Simulation summary

## In2Al5AsSb4P2 (space group Cm, no. 8)
PBE+D3(BJ) results
remark: doubtful: it includes the strain energy of another functional's geometry
excess enthalpy over a mechanical mixture of P1 In2Al5AsSb6 and P1 In2Al5AsP6: 36.74 meV per atom